We ran r2SCAN on K on Ga's site in GaAl3P4 (P-43m) (an ordered alloy) and found that its Bader charge of the K atom in charge state +1 is 0.75 e, its Bader charge of the K atom in charge state 0 is 0.74 e and its Bader charge of the K atom in charge state -2 is 0.71 e.
When an O atom (bonded to 4 Zn; 3.71 Å from the defect) at interstitial H (charge +1; as a hydroxyl; nearest metals Zn at 2.4 Å, Zn at 2.6 Å, Zn at 3.1 Å, Ga at 3.1 Å and Zn at 3.1 Å) in amorphous Ga-Zn oxide (Ga:Zn = 1:5) is calculated with LAK on r²SCAN geometries (remark: such values missed their lab check; a learned potential made the glass), the ¹⁷O quadrupolar coupling constant C_Q is -1.56 MHz.
We ran HSE06 on vanadium (V, which isn't a vacancy) on Y's site in cubic Y2O3 (Ia-3) (charge -1, spin 3/2, on the Y site with 6 O at a mean 2.28 Å, about S6 symmetry, nucleus: V with 6 O at 2.27 Å, part of the defect and with the most spin) and found that its atomic spin population (Voronoi partitioning) is 2.772 electrons, its s-projected spin magnetization within the atom's PAW sphere is 0.017 electrons, its p-projected spin magnetization within the atom's PAW sphere is 0.012 electrons and its d-orbital spin population in the atom's PAW sphere is 2.618 electrons.
We ran r²SCAN+rVV10 on O2 on hydroxylated α-Al2O3 (0001) with 5.1 on-top OH and 5.1 bridging OH groups per nm² (coverage 0.73 per nm², intact) and found that its adsorption-induced deformation energy of the surface is 0.02 eV, its adsorbate distortion energy is 0.00 eV, its adsorbate-surface interaction energy E_int at the adsorbed geometry is -0.14 eV, its change in nonlocal dispersion energy on adsorption is -0.10 eV, its change in zero-point energy upon adsorption is 0.02 eV and its highest harmonic wavenumber of the adsorbate is 1625 cm⁻¹.
We ran HSE06-D3(BJ)//r²SCAN+rVV10 on the etch step (*Ge)(*GeH)GeCl2 → the surface without it + GeCl2(g) (GeCl2 leaving; once the site has reacted with 1 HCl) on (110)-oriented germanium in which every top surface atom carries one H atom (1.36 nm² cell) (remark: its k-points omit Γ, so the gap may be too wide) and found that its calculated HOMO–LUMO gap of the thin slab before the step, including surface states is 2.12 eV, its pre-reaction highest occupied energy level of the slab with respect to vacuum is -5.54 eV, its slab conduction band minimum (CBM) including surface states, relative to vacuum, before reaction is -3.43 eV, its calculated thin-slab bandgap (transition state, surface states included) is 0.95 eV, its calculated electronic band gap of the thin slab model at the end of the step, including surface states, with any evolved gas removed is 1.76 eV and its slab HOMO energy vs. vacuum after reaction, with any gas-phase product removed is -5.18 eV.
We ran DD-PBE0 on HSE06 geometries on the (V(O) + Nb(Hf)) complex in monoclinic hafnia (P21/c) (charge +2, spin 1/2, on the O site with 3 Hf at a mean 2.08 Å, about C1 symmetry, nucleus: Nb with 6 O at 1.92 to 2.24 Å, part of the defect and with the most spin) and found that its atomic spin population (Voronoi partitioning) is 0.543 electrons.
When the reaction Si3H8* → SiH3SiHSiH3* + H* on Si-terminated NbSi2(10-12) precovered with 7.8 CH3O per nm² (1.53 nm² cell) is calculated with rev-vdW-DF2 (remark: the surface itself rearranges; the barrier may be too low, as DFT didn't follow the whole path), the length of the breaking Si-H bond in the transition state is 2.04 Å, the abs(ν_imag) at the TS, rigid slab is 526 cm⁻¹, the transition-state net Bader charge of the adsorbate is -0.58 e and the zero-point energy contribution to the forward activation barrier is -0.10 eV.
When the (C(i) + Sc(Si)) complex in 4H-silicon carbide (P63mc) (4H polytype, charge -2, spin 1/2, on the quasi-cubic site of Si, about Cs symmetry, nucleus: Si with 4 C at 1.86 to 1.89 Å, 4.41 Å from the atom with the most spin, mean of 2 alike) is calculated with HSE06 (remark: the isotropic part lacks core polarization), the isotropic HFCC of ²⁹Si is -12.2 MHz and the anisotropic part b of the silicon-29 hyperfine interaction (where A∥ = a + 2b) is -1.50 MHz.
When the reaction Al(dmap)* → Al* + dmap* on Al-terminated NiAl(100) (dmap: 1-dimethylamino-2-propoxide) is calculated with harmonic transition-state theory on r²SCAN+rVV10//rev-vdW-DF2 (remark: the same calculation in rev-vdW-DF2 missed its lab check on barriers; DFT didn't follow the whole path), the log10(k_f/s⁻¹) at 200 °C is -0.9, the log10(k_f/s⁻¹) at 300 °C is 1.5, the log10(k_f/s⁻¹) at 400 °C is 3.2 and the log₁₀(k_−1/s⁻¹), reverse step, per site with θ = 1 for each reacting adsorbate, T = 300 °C is -1.0.
When an O atom (bonded to 2 In and 2 Ga; 2.78 Å from the defect) at an O vacancy holding two H (charge +2; as one H on metal and a hydroxyl; the missing O was bonded to 3 Ga; nearest metals Ga at 2.0 Å, Ga at 2.1 Å, Ga at 2.3 Å, Ga at 2.8 Å and Ga at 3.1 Å) in amorphous InGaO_x (In/Ga = 1/2) is calculated with r2SCAN (remark: such values missed their lab check; a learned potential made the glass), the ¹⁷O quadrupolar coupling constant C_Q is 1.95 MHz and the asymmetry η_Q of the quadrupole coupling tensor is 0.51.
When the reaction Rh(EtCp)(cod)* + O* → Rh(cyclo[CCH2CH2CHCHCH2CH2CH])(EtCp)* + OH* on Rh(211) precovered with 7.9 O per nm² (1.78 nm² cell, cod: 1,5-cyclooctadiene) is calculated with optB88-vdW//rev-vdW-DF2 (remark: the same calculation in rev-vdW-DF2 missed its lab check on clean surfaces' barriers; the barrier may be too high, as the path starts above the reactants' lowest state; the surface itself rearranges; it binds differently on the clean surface; the clean surface's cell may differ in width), the transition-state destabilization relative to the clean surface, both energies referenced to the gas (positive = less stable) is 3.02 eV.
When one adsorbed Al atom at a B-type step (triangular microfacet) of Al(111) with an alternating Al–Cu step edge is calculated with r²SCAN+rVV10 (remark: the added element's arrangement is assumed), the E(step foot) − E(terrace) is -0.736 eV.
When a free-standing (100) nanofilm (thickness 3.06 nm) of ruthenium monosilicide (RuSi) (Pm-3m) (21 atomic layers, both faces Si-terminated, 300 K, current along [010]) is calculated with r2SCAN (remark: not checked against measurements), the ballistic conductance per unit width G/W is 19.1 G₀/nm, the ballistic conductance per unit cross-sectional area is 0.484 ×10¹⁵ S/m², the ballistic G/A as a fraction of the bulk value is 1.12 and the (σ/τ)/(σ/τ)_bulk at equal constant τ is 0.695.
We ran r2SCAN on a S(Se) center in MgZn3Se4 (P-43m) (an ordered alloy) and found that its Bader charge of the S atom in charge state 0 is -1.14 e.
When the step NH3* → NH2* + H* on DMPD-precovered Ru(10-15) (1.2 DMPD/nm²) (1.69 nm² cell, dmpd: 2,4-dimethylpentadienyl) is calculated with r²SCAN+rVV10//rev-vdW-DF2 (remark: the same calculation in rev-vdW-DF2 missed its lab check on clean surfaces' barriers; the clean surface's cell may differ in width), the transition-state destabilization relative to the clean surface, both energies referenced to the gas (positive = less stable) is 0.18 eV.
We ran HSE06 on r²SCAN geometries on C-site O impurity at the Frank partial bounding an extrinsic stacking fault in carbon (C) (Fd-3m) (Burgers vector 1/3⟨111⟩, line along ⟨110⟩, fault plane (111), core structure: 5/7 ring, with every atom fourfold, one defect per 10.1 Å of line) (remark: the same calculation in r2SCAN missed its lab check in Si) and found that its defect–dislocation interaction energy, attraction counted as positive, Fermi energy 0.15 eV above the valence band edge is 4.00 eV and its defect–dislocation interaction energy, attraction counted as positive, Fermi energy 4.24 eV above the valence band edge is 5.59 eV.
When a free-standing ZrO2 slab (parent phase: polar orthorhombic Pca21, orientation: (111), cation layers: 6) (polar axis c, with 1 × (OH⁻ added on the positive face and H⁺ added on the negative face), doped with 2 La for Zr and 1 O vacancy per 46 Å² cell, dopants in the outermost cation layer at the polarization's positive face) is calculated with one-shot HSE06 on r²SCAN+rVV10 orbitals and geometries (remark: the same calculation in r2SCAN+rVV10 missed its lab check; the doped film is only metastable with the dopants in the middle), the segregation energy, E(La at site) − E(La at slab centre) is -1.396 eV per La.
We ran r2SCAN on an O atom (bonded to 1 In, 1 Ga and 1 Zn; 2.73 Å from the defect) at an O vacancy holding one H (charge -1; as H on metal; the missing O was bonded to 1 In, 1 Ga and 2 Zn; nearest metals Zn at 1.3 Å, Ga at 1.9 Å, Zn at 1.9 Å, In at 2.6 Å and Ga at 3.2 Å) in amorphous InGaZnO4 (cooled at 3 K/ps) (remark: such values missed their lab check; a learned potential made the glass; it may ionize in a larger cell; metals trap two of the electrons, and in HSE06 such forms are almost never as stable as charge +1; the sign means little, as η is near 1) and found that its ¹⁷O quadrupolar coupling constant C_Q is 4.22 MHz and its asymmetry η_Q of the quadrupole coupling tensor is 0.92.
We ran HSE06-D3(BJ)//r²SCAN+rVV10 on the reaction N-H* + Ti(NMe2)4 → N-Ti(NMe2)3* + HNMe2 (first ligand exchange) on (10-10) surface of AlN with one NH2 group on each outermost aluminum atom and one hydrogen atom on each outermost nitrogen atom (0.93 nm² cell) (remark: other bonds change too) and found that its calculated gap between the highest occupied and lowest unoccupied levels of the reacted thin slab (surface states included, any gaseous product removed) is 2.96 eV, its slab HOMO energy vs. vacuum after reaction (any gas-phase product removed) is -4.42 eV and its E_LUMO of the reacted slab vs. vacuum (any gas-phase product removed) is -1.47 eV.
When an In atom (bonded to 5 O; 2.89 Å from the defect) at an O vacancy holding two H (charge 0; as two H on metals; the missing O was bonded to 3 In; nearest metals In at 2.1 Å, In at 2.2 Å, In at 2.2 Å, In at 3.0 Å and In at 3.4 Å) in a-InGaZnO (In:Ga:Zn = 4:1:1) is calculated with HSE06 on r²SCAN geometries (remark: such values missed their lab check, which had only other elements; a learned potential made the glass), the ¹¹⁵In quadrupole coupling C_Q (eQV_zz/h) is -155 MHz.
When an O atom (bonded to 3 In and 1 Zn; 3.92 Å from the defect) at interstitial H (charge +1; as a hydroxyl; nearest metals Zn at 2.2 Å, In at 2.6 Å, In at 2.7 Å, In at 2.7 Å and In at 2.9 Å) in amorphous In-Zn oxide (In:Zn = 1:1) is calculated with r2SCAN (remark: such values missed their lab check; a learned potential made the glass), the ¹⁷O quadrupolar coupling constant C_Q is -1.72 MHz and the asymmetry η_Q of the quadrupole coupling tensor is 0.61.
We ran PBE0-D3(BJ)//ωB97X-D3(BJ) on the gas-phase adduct of RhF6 with CH3CH2OH preceding protonolysis to Rh(CH3CH2O)F5 and HF (quartet) (remark: not checked against measurements) and found that its ΔH(298 K) relative to separated reactants is -136.6 kJ/mol.
We ran binary-encounter-Bethe (BEB) theory on G0W0 levels//ωB97X-D3(BJ) on gaseous InMe(NCO) (name: (isocyanato)(methyl)indium) (remark: this method missed its lab check) and found that its maximum total EI cross section is 12.5 Å².
We ran r²SCAN+rVV10 on polar orthorhombic (Pca21) Hf0.75Zr0.25O2 with Si on 6.25% of the cation sites (stress-free, one quasi-random Hf23Zr7Si2O64 cell, uniform polarization reversal with oxygen crossing the cation planes, through Pbcm) (remark: this method missed its lab check; real films switch at far lower fields) and found that its intrinsic E_c from the steepest slope of the path (forward) is 20.1 MV/cm and its ideal coercive field from the steepest point of the switching energy profile, backward is 20.2 MV/cm.